First-principles data

According to r2SCAN+rVV10, C14H13N5O2S (P-1) has a field gradient Vzz (S) of -20.0 ×10²¹ V/m², a field gradient's asymmetry (S) of 0.93, a quadrupole coupling size (S) of 33.6 MHz and a highest NQR line (S) of 19.1 MHz.
At the DFT-r2SCAN level, FeCo2AlC (iron cobalt aluminum carbide) (P4/mmm) shows a field gradient Vzz (Al) of 0.25 ×10²¹ V/m², a field gradient's asymmetry (Al) of 0.34, a quadrupole coupling size (Al) of 0.900 MHz, a highest NQR line (Al) of 0.264 MHz, a field gradient Vzz (C) of -0.06 ×10²¹ V/m² and a field gradient's asymmetry (C) of 0.31.
According to DFT-r2SCAN, the Ba-Mg compound Ba7Mg (Fm-3m) has a field gradient Vzz (Mg) of 0.38 ×10²¹ V/m², a field gradient's asymmetry (Mg) of 0.00, a quadrupole coupling size (Mg) of 1.83 MHz and a highest NQR line (Mg) of 0.548 MHz.
According to DFT-r2SCAN, KHf2(AsO4)3 (R-3c) has a field gradient Vzz (K) of -3.15 ×10²¹ V/m², a field gradient's asymmetry (K) of 0.00, a quadrupole coupling size (K) of 4.59 MHz, a highest NQR line (K) of 2.30 MHz, a field gradient Vzz (Hf) of -3.02 ×10²¹ V/m² and a field gradient's asymmetry (Hf) of 0.00.
According to DFT-r2SCAN, Zr2CoGa8 (P4/mmm) has a field gradient Vzz (Zr) of -1.41 ×10²¹ V/m², a field gradient's asymmetry (Zr) of 0.00, a quadrupole coupling size (Zr) of 5.99 MHz, a highest NQR line (Zr) of 1.80 MHz, a field gradient Vzz (Co) of 1.51 ×10²¹ V/m² and a field gradient's asymmetry (Co) of 0.00.
At the DFT-r2SCAN level, BaNiSi (barium nickel silicide) (Pnma) shows a field gradient Vzz (Ba) of -8.60 ×10²¹ V/m², a field gradient's asymmetry (Ba) of 0.89, a quadrupole coupling size (Ba) of 49.1 MHz, a highest NQR line (Ba) of 27.6 MHz, a field gradient Vzz (Ni) of -3.16 ×10²¹ V/m² and a field gradient's asymmetry (Ni) of 0.50.
According to DFT-r2SCAN, LiBa3RhO6 (C2/c) has a field gradient Vzz (Li) of -0.17 ×10²¹ V/m², a field gradient's asymmetry (Li) of 0.68, a quadrupole coupling size (Li) of 0.165 MHz, a highest NQR line (Li) of 0.088 MHz, a field gradient Vzz (Rh) of 13.1 ×10²¹ V/m² and a field gradient's asymmetry (Rh) of 0.17.
At the r2SCAN+U+rVV10 level, MoICl3 (Cc) shows a field gradient Vzz (Mo) of -3.50 ×10²¹ V/m², a field gradient's asymmetry (Mo) of 0.68, a quadrupole coupling size (Mo) of 1.86 MHz, a highest NQR line (Mo) of 0.519 MHz, a field gradient Vzz (I) of -16.7 ×10²¹ V/m² and a field gradient's asymmetry (I) of 0.90.
At the DFT-r2SCAN level, the Mn-Pd-Cu compound MnPd5Cu4 (P4/mmm) shows a field gradient Vzz (Mn) of -0.40 ×10²¹ V/m², a field gradient's asymmetry (Mn) of 0.00, a quadrupole coupling size (Mn) of 3.23 MHz and a highest NQR line (Mn) of 0.968 MHz.
According to r2SCAN+rVV10, elpasolite Cs2LiYCl6 (Fm-3m) has a field gradient Vzz (Cs) of 0.00 ×10²¹ V/m², a field gradient Vzz (Li) of 0.00 ×10²¹ V/m², a field gradient Vzz (Y) of 0.00 ×10²¹ V/m², a field gradient Vzz (Cl) of 4.27 ×10²¹ V/m², a field gradient's asymmetry (Cl) of 0.00 and a quadrupole coupling size (Cl) of 8.44 MHz.
At the DFT-r2SCAN level, Y6Rh2S (yttrium rhodium sulfide) (P21/c) shows a field gradient Vzz (Rh) of 10.5 ×10²¹ V/m², a field gradient's asymmetry (Rh) of 0.69, a field gradient Vzz (S) of -1.29 ×10²¹ V/m², a field gradient's asymmetry (S) of 0.71, a quadrupole coupling size (S) of 2.16 MHz and a highest NQR line (S) of 1.17 MHz.
According to r2SCAN+U+rVV10, C6H20CuNiO16 (P-1) has a field gradient Vzz (Cu) of -16.6 ×10²¹ V/m², a field gradient's asymmetry (Cu) of 0.12, a quadrupole coupling size (Cu) of 88.1 MHz, a highest NQR line (Cu) of 44.2 MHz, a field gradient Vzz (Ni) of -2.26 ×10²¹ V/m² and a field gradient's asymmetry (Ni) of 0.47.
At the DFT-r2SCAN level, Ca8Au2Zn (Cm) shows a field gradient Vzz (Zn) of -1.29 ×10²¹ V/m², a field gradient's asymmetry (Zn) of 0.62, a quadrupole coupling size (Zn) of 3.80 MHz and a highest NQR line (Zn) of 1.07 MHz.
According to r2SCAN+U, RaCo2(PO4)2 (R-3) has a field gradient Vzz (Ra) of 26.2 ×10²¹ V/m², a field gradient's asymmetry (Ra) of 0.00, a field gradient Vzz (Co) of 10.6 ×10²¹ V/m², a field gradient's asymmetry (Co) of 0.00, a quadrupole coupling size (Co) of 108 MHz and a highest NQR line (Co) of 23.1 MHz.
At the DFT-r2SCAN level, CaCd4O5 (I4/m) shows a field gradient Vzz (Ca) of -0.59 ×10²¹ V/m², a field gradient's asymmetry (Ca) of 0.00, a quadrupole coupling size (Ca) of 0.584 MHz, a highest NQR line (Ca) of 0.125 MHz, a field gradient Vzz (Cd) of -1.58 ×10²¹ V/m² and a field gradient's asymmetry (Cd) of 0.31.
According to DFT-r2SCAN, the Ti-Ta-Nb compound Ti5Ta2Nb2 (P-1) has a field gradient Vzz (Ta) of 9.13 ×10²¹ V/m², a field gradient's asymmetry (Ta) of 0.07, a quadrupole coupling size (Ta) of 700 MHz, a highest NQR line (Ta) of 150 MHz, a field gradient Vzz (Nb) of 3.06 ×10²¹ V/m² and a field gradient's asymmetry (Nb) of 0.72.